- Ag1 Br6 Ir1 K2 (P-3m1, #164): an independent-particle absorption spectrum (r²SCAN+rVV10, shifted to HSE06's gap) theoretical blueshift of the optical absorption onset from the electronic band gap 0.44 eV, 589 nm birefringence 0.020, optical constant n at 589 nm 1.99
- Sn3 Sr1 Te4 (Pm, #6): r²SCAN+rVV10 bulk modulus B_0 24 GPa
- barium manganate(V) (Ba3Mn2O8) (R-3m, #166), (10-11)-oriented surface: DFT-r2SCAN E_surf 0.66 J/m²
- Ca2 O8 W3 (Cm, #8): AMSET without the carriers' screening of phonons (r²SCAN's bands fitted to HSE06's, with spin-orbit coupling) Fröhlich scattering fraction for holes in the impurity-free crystal at 900 K 93 %, AMSET p-type PF_best/PF_worst at 900 K and the optimal doping for the best axis 30.6, maximum p-type power factor along the best axis at 900 K from AMSET 3.4 μW/(cm K²), hole conductivity σ_p from AMSET (10¹⁹ holes/cm³, 900 K) 1 S/cm, hole mobility at p = 10¹⁹ cm⁻³ and 900 K (AMSET) 0.0 cm2/V·s